First-principles data

| Formula | Symmetry | Case | Method | Remark | Result |
|---|---|---|---|---|---|
| a-In-Zn-O (cation ratio In:Zn = 2:1) | - | Zn atom (with a share of the trapped electrons; neighbours O at 1.94, 1.94 and 2.29 Å; nearest metal In at 2.72 Å; 2.82 Å from the defect) at an O vacancy holding one H (charge -1; as H on metal; the missing O was bonded to 4 In; nearest metals In at 1.7 Å, In at 2.4 Å, In at 2.5 Å, In at 2.5 Å and Zn at 2.8 Å) | LAK on r2SCAN geometries | such values missed their lab check; a learned potential made the glass; it may ionize in a larger cell; metals trap two of the electrons, and in HSE06 such forms are almost never as stable as charge +1; includes a lasting rearrangement of the glass | quadrupole coupling C_Q of ⁶⁷Zn 30.1 MHz; field-gradient asymmetry η 0.22 |
| orthorhombic Pca2_1 HfO2:Mg (3.12% of cation sites) with compensating vacancies on 1.56% and additional uncompensated vacancies on 1.56% of the O sites | - | unstressed, one Hf31MgO62 special quasi-random structure, single-domain, long axis labelled 1, positive 3 along the polarization relative to the fluorite parent phase | r²SCAN | not checked against measurements | piezoelectric constant d33 -1.7 pm/V; piezoelectric constant d31 -3.2 pm/V; piezoelectric constant d32 -1.7 pm/V; piezoelectric constant d15 -3.2 pm/V; piezoelectric constant d24 7.1 pm/V; piezoelectric constant d33,f of a clamped film (along c) -3.11 pm/V |
| a-In-Ga-O (cation ratio In:Ga = 3:1) | - | O atom (bonded to 3 In and 1 Ga; 3.05 Å from the defect) at interstitial H (charge +1; as a hydroxyl; nearest metals In at 2.5 Å, In at 2.7 Å, In at 2.9 Å, In at 3.0 Å and In at 3.1 Å) | r²SCAN | not checked against measurements; a learned potential made the glass; without the cell's charged background, about 0.2 eV higher per unit of positive charge; with the core hole its sign may differ | initial-state O 1s binding-energy shift (relative to its element's mean in the defect-free film) 0.39 eV; initial-state O 1s binding-energy shift (relative to the same atom without the defect) 0.03 eV |
| amorphous 5:1:6 indium-gallium-zinc oxide | - | O atom (bonded to 2 In and 1 Zn; to 2 In and 2 Zn without the defect; 2.73 Å from the defect) at an O vacancy holding one H (charge +1; as H on metal; the missing O was bonded to 3 In and 1 Zn; nearest metals Zn at 2.0 Å, In at 2.3 Å, In at 2.4 Å, In at 2.8 Å and In at 2.8 Å) | LAK on r2SCAN geometries | such values missed their lab check; a learned potential made the glass | quadrupole coupling C_Q of ¹⁷O 4.63 MHz |
| the reaction Al(CH3)2Cl* → Al(CH3)Cl* + CH3* on Al/Sc-terminated Al3Sc(111) precovered with 4.3 N(CH3)2 per nm² | - | 1.16 nm² cell | rev-vdW-DF2 | this method missed its lab check on clean surfaces' barriers; the saddle has no imaginary mode on a rigid slab; the layer rearranges into a higher form than its reference, and a lower one may exist | energy of the transition state relative to the gas-phase reactant 0.87 eV; energy of the transition state less that on the clean surface, both relative to the gas 1.86 eV |
| ordered Hf0.5Zr0.5O2 | #7 | La_Zr-Ti_Hf complex, polar orthorhombic phase, Hf and Zr in alternate (001) planes, charge 0, spin 1/2, about C1 symmetry, nucleus: Zr with 7 O at 2.03 to 2.29 Å, 2.17 Å from the atom with the most spin | HSE06 | a lower, rearranged state exists; the isotropic part is numerically unsure by about 3 MHz; the isotropic part lacks core polarization | isotropic ⁹¹Zr hyperfine coupling a 13.2 MHz |
| TiAlN2 | #141 | interstitial Cr (Cr_i) diffusion, alloy with an ordered atomic arrangement | r²SCAN | not checked against measurements | migration barrier (along [001]) 0.43 eV; migration barrier (in all three dimensions) 0.66 eV; solution energy at the highest saddle (against bulk Cr) 9.25 eV |
| Pt | #225 | Zr replacing Pt at the peak of the γ-surface path for a 1/6[11-2] displacement on (111) | r²SCAN | - | Bader charge of Zr (on the site nearest the fault plane) 1.95 e; distance from Zr to its nearest atom (on the site nearest the fault plane) 2.771 Å; Bader charge of Zr (far from the fault) 1.94 e; distance from Zr to its nearest atom (far from the fault) 2.781 Å; relaxation volume (far from the fault) 4.2 Å³ |
| hexagonal La2O3 | P-3m1 | Hf on La's site next to interstitial H, charge -1, spin 1/2, about Cs symmetry, nucleus: La with 7 O at 2.36 to 2.84 Å, 3.86 Å from the atom with the most spin | r2SCAN on HSE06 geometries | hardly checked against measurements for such a metal; a lower, rearranged state exists; the cell is far too small for this state; the orbital term is left out, and may be large; the isotropic part lacks core polarization | isotropic ¹³⁹La hyperfine coupling a -5.88 MHz; axial ¹³⁹La hyperfine coupling b (A∥ = a + 2b) 4.66 MHz |
| Ni(111) (clean surface) | - | ordered monolayer of the alcohol C4H10O (R-OH → RO* + ½ H2, R = butyl), molecular coverage 4.81 nm⁻², 1 per periodic cell | rev-vdW-DF2 | - | number of gauche bonds in the tails 0 per cell; mean number of bonds to the surface 3 per molecule; mean bond length from the molecule's O to the surface's Ni 1.95 Å |
| amorphous In-Ga-Zn oxide (In:Ga:Zn = 3:2:1) | - | In atom (with a share of the trapped electrons; neighbours O at 2.10, 2.16, 2.25 and 2.35 Å; nearest metal In at 2.94 Å; 1.9 Å from the defect) at an O vacancy with one H 2.4 Å away (charge -1; as H on metal; the missing O was bonded to 1 In, 1 Ga and 2 Zn; the metals nearest to the vacant site are In at 1.7 Å, In at 1.9 Å, Ga at 2.5 Å, In at 2.5 Å and In at 3.4 Å) | HSE06 ΔSCF on r2SCAN geometries | not checked against measurements; a learned potential made the glass; it may ionize in a larger cell; metals trap two of the electrons, and in HSE06 such forms are almost never as stable as charge +1; without the cell's charged background, about 0.2 eV higher per unit of positive charge | core-level In 3d binding-energy shift (relative to its element's mean in the defect-free film) -0.76 eV |
| InMe3/Re(0001) adsorption system with no coadsorbates | - | coverage 0.95 per nm², reacted: split into InCH3 (on Re) and 2 × CH3 (on Re), 2 In-C bonds opened | vdW-DF2 | the same calculation in r2SCAN+rVV10 missed its lab check | reactive adsorption energy from the gas (negative if exothermic) -1.99 eV |